When BaAg2VSeS3 in P1 is calculated with SevenNet-l3i5 (machine-learned potential), the formation energy is -0.87 eV per atom.

When Hg2SnGeAs2P2 in C2 is calculated with PBEsol, the formation energy is 0.02 eV per atom.

We ran PET-MAD-S 1.6 (machine-learned potential) on Ga4AlAsSb4 in R3m and found that its formation energy is -0.26 eV per atom.

We ran optB86b-vdW on HfW3Pd4Si4 in Pm (remark: doubtful: it includes the strain energy of another functional's geometry) and found that its formation energy is -0.38 eV per atom.

When TaNbO5 in Cm is calculated with MS2, the formation energy is -2.65 eV per atom.

When V3Se in Pm-3n is calculated with r2SCAN, the formation energy is -0.30 eV per atom.

We ran HSE06 on CsPbTlBr6 in P312 and found that its formation energy is -1.09 eV per atom.

We ran PBEsol on Y2Rh3Cu in R-3m and found that its formation energy is -0.63 eV per atom.

When MoW5Ir4Ni2 in Cm is calculated with PBEsol, the formation energy is -0.05 eV per atom.

When Zr4Cu3AuIn4 in P-43m is calculated with r2SCAN, the formation energy is -0.39 eV per atom.

We ran PET-OMat-S (machine-learned potential) on SrRh2SiGe in P4/nmm and found that its formation energy is -0.77 eV per atom.

When ZrTi2Pt2NiGe3 in Cm is calculated with r2SCAN, the formation energy is -0.92 eV per atom.

When Y2ScIn2 in P4/mbm is calculated with LDA (remark: doubtful: it includes the strain energy of another functional's geometry), the formation energy is -0.47 eV per atom.

We ran r2SCAN on LaLuCr2CSi2 in Cmcm and found that its formation energy is -0.41 eV per atom.

We ran PBEsol on Al2PAs in R-3m and found that its formation energy is -0.30 eV per atom.

We ran r2SCAN on InGaAs2 in P-4m2 and found that its formation energy is -0.40 eV per atom.

When InGa7P6As2 in Cm is calculated with rVV10 (remark: doubtful: it includes the strain energy of another functional's geometry), the formation energy is -0.34 eV per atom.

When Cu2Co8Ni in C2/m is calculated with PBEsol, the formation energy is 0.07 eV per atom.

We ran HSE06 on TaV5W6 in Immm (remark: doubtful: it includes the strain energy of another functional's geometry) and found that its formation energy is -0.07 eV per atom.

When an ultrathin sheet of PtSeTe in P-3m1 (1 layer) is calculated with rev-vdW-DF2, the formation energy is -0.27 eV per atom.

We ran MACE-MPA-0 (machine-learned potential) on InGa5TeSe5 in Cm (remark: doubtful: it includes the strain energy of another functional's geometry) and found that its formation energy is -0.54 eV per atom.

When In2Al5As6Sb in R3m is calculated with SCAN+rVV10 (remark: doubtful: it includes the strain energy of another functional's geometry), the formation energy is -0.41 eV per atom.

When Ca3ScNBiSb in C2/c is calculated with PBEsol, the formation energy is -1.18 eV per atom.

When ThRuSi3 in I4mm is calculated with HSE06 (remark: doubtful: it includes the strain energy of another functional's geometry), the formation energy is -0.85 eV per atom.